Compound, System, Method, Remark, Areal density of Zr(film)–Ta(electrode) contacts [per nm²], d_min(Zr_film–Ta_electrode) [Å], Average Zr(film)–Ta(electrode) contact distance [Å], Areal density of Hf(film)–Ta(electrode) contacts [per nm²], d_min(Hf_film–Ta_electrode) [Å], Average Hf(film)–Ta(electrode) contact distance [Å]
orthorhombic (Pca2_1) Hf0.5Zr0.5O2(001) ferroelectric capacitor with Ta-terminated TaN(111) electrodes at zero bias, "8 cation planes thick, ordered alloy, rock-salt TaN strained to fit the film, abrupt single-domain model, polarization counted from cubic fluorite, with 1/2 O removed and 1/2 N added for each outermost cation at its top interface, polarized away from the top interface, at the interface that the polarization points away from", r2SCAN+rVV10, not checked against measurements; an electrode reconstructed, 12.6, 2.98, 3.48, 12.6, 2.99, 3.55